## isolated W_ad on Cu(110) (biaxial tension, ε = 1.5%)
r2SCAN+rVV10 results
remark: the adatom is metastable, as it's lower once it enters or rearranges the surface; functionals disagree on its spin
distance to the nearest Cu atom (at its lowest site): 2.46 Å
height above the clean surface's outermost atom (at its lowest site): 1.20 Å
Bader charge (at its lowest site): 0.30 e
magnitude of its Hirshfeld spin moment (at its lowest site): 2.83 μB